DFT results

With r2SCAN+rVV10, we obtain for the reaction In-O-H* + GaMe3 → In-O-GaMe2* + CH4 (next cycle's ligand exchange; following O-H* + InMe3 → O-InMe2* + CH4 and then O-InMe2* + H2O → O-InMe(OH)* + CH4 and then O-InMe(OH)* + H2O → O-In(OH)2* + CH4; the grafted In is bonded to one O and one OH of the surface) on (101) face of α-cristobalite (SiO2) bearing 4.9 single silanols (≡Si–OH) per square nanometre (A_cell = 1.63 nm²) (remark: not checked against measurements; the starting surface has a lower form) an E(pre-reaction complex) − E(surface) − E(gas-phase reactant) of -1.06 eV, a ΔE_rxn (separated reactants → separated products) of -1.29 eV, a reaction energy from separated reactants to separated products at the most favorable site found of -1.47 eV, a reaction energy from isolated reactants to adsorbed products (before desorption) of -1.49 eV and a ΔE for desorption of the volatile product of 0.20 eV.

Calculations on the etch step (*C)3Si• + BCl3(g) → (*C)3SiCl + BCl2(g) (the dangling bond taking Cl from BCl3) on H-covered 4H-SiC(0001) with one adatom bound to each topmost Si (A_cell = 0.98 nm²) with rev-vdW-DF2//r2SCAN+rVV10 (remark: not checked against measurements; on the hexagonally stacked one of this polytype's two terraces) yield an E_ads = E(surface + reactant) − E(surface) − E(reactant) of -0.31 eV, a ΔE (separated reactants → separated products) of 0.30 eV, a reaction energy from separated reactants to adsorbed products of 0.05 eV and an energy required to desorb the volatile reaction product of 0.25 eV.

With HSE06-D3(BJ)//r2SCAN+rVV10 with a ωB97M-V cluster correction, we obtain for the reaction GeH3(g) + H* → GeH4(g) (abstraction by a radical) at a surface Ge atom next to Si on hydrogen-terminated Si(001)-2×1 surface (A_cell = 2.36 nm²) (remark: not checked against measurements) an E(pre-reaction complex) − E(surface) − E(gas-phase reactant) of -0.30 eV, a ΔE_rxn (separated reactants → separated products) of -0.54 eV, a reaction energy from isolated reactants to adsorbed products (before desorption) of -0.76 eV and a ΔE for desorption of the volatile product of 0.21 eV.

With RPBE//r2SCAN+rVV10, we obtain for the reaction Si-H* + Pt(acac)2 → Si-Pt(acac)* + Hacac (ligand exchange on a hydrogen-ended surface) on dimerized silicon (100)-(2×1) with one Si–H bond per dimer atom (A_cell = 1.18 nm²) (remark: not checked against measurements) an E(pre-reaction complex) − E(surface) − E(gas-phase reactant) of 0.46 eV, a ΔE_rxn (separated reactants → separated products) of -0.20 eV, a reaction energy from isolated reactants to adsorbed products (before desorption) of 0.47 eV and a ΔE for desorption of the volatile product of -0.67 eV.

With RPBE//r2SCAN+rVV10, we obtain for the etch step (*Ge)GeF3 + HCl(g) → *GeH + GeClF3(g) (HCl breaking the last Ge-Ge back bond; once the site has reacted with 2 F2) on dimerized Ge(100)-(2×1) with one terminal Ge-F bond per dimer atom (A_cell = 1.28 nm²) (remark: not checked against measurements) an E_ads = E(surface + reactant) − E(surface) − E(reactant) of 0.23 eV and a reaction energy from separated reactants to separated products at the most favorable site found of -0.69 eV.

Calculations on the ligand transfer F* + GeCl4 → Cl* + GeFCl3, which hands Cl to a top Al atom (originally bonded to 2 O and 2 F) on fluorinated α-Al2O3(0001) with 10.2 F/nm² (1.37 nm² slab cell) with rev-vdW-DF2//r2SCAN+rVV10 (remark: not checked against measurements; the starting site has a lower form) yield an E_ads of the reactant prior to reaction (more negative = stronger binding) of -0.30 eV, a ΔE_rxn (separated reactants → separated products) of 0.32 eV, a reaction energy from the separated reactants to the adsorbed products, before desorption of -0.19 eV and a desorption energy of the gaseous reaction product of 0.51 eV.

With r2SCAN+rVV10, we obtain for the etch step CH2F2(g) → CH2F (on 1 O and 1 Ti) + F (on 1 Ti) (CH2F2 breaking its C-F bond) on TiO2 termination of the clean tetragonal SrTiO3(001) surface (1.21 nm² slab cell) (remark: not checked against measurements) an E_ads of the reactant prior to reaction (more negative = stronger binding) of -0.69 eV and an E(product) − E(separated reactants) of -2.29 eV.

With r2SCAN+rVV10, we obtain for the reaction N-H* + ScCp3 → N-Sc(C5H5)2* + CpH (first ligand exchange) on β-Si3N4(0001) with respective NH2 and NH surface densities of 6.0 and 6.0 nm⁻² (A_cell = 1.50 nm²) (remark: not checked against measurements; a ligand has slipped in that state) an E(pre-reaction complex) − E(surface) − E(gas-phase reactant) of -1.01 eV.

Calculations on the reaction Al(CH3)3(g) → Al(CH3)2* + CH3* (dissociative adsorption; Al(CH3)2 goes to the N rest atom and CH3 to the Al adatom) at an adatom and the nearest rest atom (bare Al and bare N) on clean AlN(000-1)-2×2 with Al adatoms (1.00 nm² cell) with RPBE//r2SCAN+rVV10 (remark: not checked against measurements) yield an adsorption energy before reaction, E(adsorbed) − E(separated) of -2.07 eV.

With ωB97M-V//r2SCAN+rVV10, we obtain for the reaction O-H* + Ti(OiPr)4 → O-Ti(OiPr)3* + iPrOH (first ligand exchange) on hydroxylated (0001) surface of wurtzite-type ZnO, bearing 5.6 bridging OH groups per square nanometre (in-plane supercell area 1.08 nm²) (remark: not checked against measurements; the polar slab has an unscreened field) an adsorption energy before reaction, E(adsorbed) − E(separated) of -2.67 eV, a ΔE_rxn from the separated reactants to the separated products of -1.82 eV, a reaction energy from separated reactants to adsorbed products, before desorption of -2.06 eV and an energy cost of desorbing the gaseous product from the surface of 0.24 eV.

Calculations on the reaction O-H* + GaCl3 → O-GaCl2* + HCl (first ligand exchange) on hydroxylated bixbyite In2O3(111), with 3.4 bridging OH per nm² (1.78 nm² cell) with rev-vdW-DF2//r2SCAN+rVV10 (remark: not checked against measurements) yield an adsorption energy before reaction, E(adsorbed) − E(separated) of -2.28 eV.

With RPBE//r2SCAN+rVV10, we obtain for the reaction MeOH → OMe* + H* (dissociative adsorption) on rutile TiO2 (110) with no adsorbates (in-plane supercell area 1.15 nm²) (remark: not checked against measurements; sensitive to the slab's thickness) an adsorption energy before reaction, E(adsorbed) − E(separated) of -0.41 eV and an energy of the product relative to the separated reactants of -0.57 eV.